Calculated properties

At the optB88-vdW//rev-vdW-DF2 level, atomic O adlayer on Rh(100) (1.16 nm² cell) shows an average formation energy per adsorbate at a coverage of 0.9 nm⁻², relative to gas-phase O2 of -2.20 eV and an average formation energy per adsorbate at a coverage of 2.6 nm⁻², relative to gas-phase O2 of -2.20 eV.
At the r2SCAN level, InAlP2 (P-4m2) with Si on 12.5% of the In sites (1.4×10²¹ cm⁻³) (ordered alloy, periodic array of neutral dopants, at the undoped r2SCAN lattice, no spin-orbit coupling) (remark: not checked against measurements; the sampled k-points may miss some valleys) shows a Fermi energy above the conduction band edge for jellium doping of the pure host to the same electron density of 0.383 eV.
According to r2SCAN, Br solute at the Cu(111)∥bcc-Ta(110) CSL interface (one solute atom per 0.78 nm², matched at 14:10 surface cells, rotated by 10.2°, Ta strained by 3.1% and -2.7%) (remark: not checked against measurements; an idealized interface, with no sites tried inside the Ta; the conductor would break within itself first) has a free-surface segregation energy of a solute from a substitutional site in bulk Cu to the Cu fracture surface (negative if bound) of -4.22 eV.
According to binary-encounter-Bethe (BEB) theory on G0W0 levels//ωB97X-D3(BJ), gaseous HfCl2(NMe2)2 (name: dichlorobis(dimethylamido)hafnium) (remark: not checked against measurements) has a rate coefficient for ionization by electron impact (Maxwell–Boltzmann distribution, k_BT_e = 2 eV) of 7.6e-16 m³/s, a rate coefficient for ionization by electron impact (Maxwell–Boltzmann distribution, k_BT_e = 3 eV) of 6.1e-15 m³/s, a rate coefficient for ionization by electron impact (Maxwell–Boltzmann distribution, k_BT_e = 5 eV) of 3.9e-14 m³/s and a rate coefficient for ionization by electron impact (Maxwell–Boltzmann distribution, k_BT_e = 10 eV) of 2e-13 m³/s.
At the DD-r²SCAN level, interstitial H next to interstitial H in β-Si3N4 in P63/m (net spin 1 μB at charge -1 and 0 μB at charge -2, in a metastable form at charge -1) (remark: one charge is never the lowest (negative U); the pair isn't bound at some charges; such values missed their lab check) shows a photon energy of vertical emission on electron capture at charge -1, if radiative of 2.08 eV, an E_opt (vertical), electron photoionization to the conduction band from charge -2 of 4.98 eV, a photon energy of vertical emission on hole capture at charge -2, if radiative of 1.97 eV and a vertical optical ionization energy, hole to the valence band, initial charge state -1 of 4.87 eV.
According to HSE06, the indium-lithium pair (In_Ga–Li_Ga) in wurtzite gallium nitride in P63mc, no. 186 (charge 0, spin 1, about C1 symmetry, nucleus: Ga with 4 N at 1.92 to 1.95 Å, 1.95 Å from the atom with the most spin) has a ⁶⁹Ga quadrupole coupling constant of 13.5 MHz, a ηQ of 0.55, a Voronoi spin population of the atom of -0.005 electrons, a l = 0 projected spin population in the atom's PAW sphere of -0.006 electrons, a net p-electron spin within the atom's projector augmented-wave sphere of -0.010 electrons and a d-orbital spin population in the atom's PAW sphere of 0.010 electrons.
According to r2SCAN, Cl substituting for Ru at the coincidence interface of RuAl(110) with O-terminated α-quartz SiO2(0001) (one solute atom per 1.26 nm², matched at 10:6 surface cells, rotated by 0°, SiO2 strained by 1.1% and -1%) (remark: not checked against measurements; an idealized interface, with no sites tried inside the SiO2; the partner has distorted; the host has moments that may be an artifact; the interface was relaxed in a higher electronic state; the conductor would break within itself first; the fracture surfaces are metastable; the bare oxygen-rich face may have a lower form) has a free surface segregation energy, bulk RuAl substitutional site → RuAl fracture surface (negative when surface-bound) of -5.28 eV.
At the ωB97M-V//r²SCAN+rVV10 level, the reaction AsH2* → AsH* + H* (decomposition of an adsorbed fragment; the group's H moves to a surface P atom that is three or more bonds from its site) at two bonded surface atoms (In-AsH2 and P-H) on InP (110) surface, otherwise clean (1.47 nm² cell) (remark: r2SCAN+rVV10 missed its lab check on barriers) shows a barrier height of 1.68 eV and a reverse activation energy of 0.92 eV.
At the ωB97M-V/SMD//B3LYP-D4 level, the fourth transition state in the aqueous cleavage of the Al-O bond of Al(OH)2(H2O)-OAl(OH)2(H2O) (a cluster model of Al2O3) by HO2⁻ (keeping its O-O bond) (3 further explicit waters, etchant at 1 mol/L, a path on which the metal first binds the new group; at this point: Al-O breaks) shows a Wiberg bond order (WBO) of the aluminum–oxygen bond to the leaving group of 0.13.
At the optB88-vdW//rev-vdW-DF2 level, CHOH adsorbed on Mo(110) precovered with 5.3 I per nm² (1.12 nm² cell) (remark: the same calculation in rev-vdW-DF2 missed its lab check on clean surfaces) shows a ΔE_form with CH4, H2O and H2 gases as the energy reference of 1.69 eV.
According to r²SCAN+rVV10, ZrCp(NMe2)3 adsorbed on fluorinated bixbyite Y2O3(111), with 3.1 bridging F per nm² (coverage 0.52 per nm², intact) (remark: not checked against measurements) has an energy of adsorption, negative when adsorption is favorable of -2.14 eV.
According to HSE06 on r²SCAN geometries, Cd_Al at the Sb core of the 90° Shockley partial dislocation in cubic aluminum antimonide in F-43m, no. 216 (Burgers vector 1/6⟨112⟩, line along ⟨110⟩, glide plane (111), core structure: glide set, with the double-period reconstruction, one defect per 17.5 Å of line) (remark: the same calculation in r2SCAN missed its lab check in Si; includes the potential of a charged line, which depends on the cell) has a binding energy to the dislocation in charge state -1 (positive = attractive) of 0.65 eV.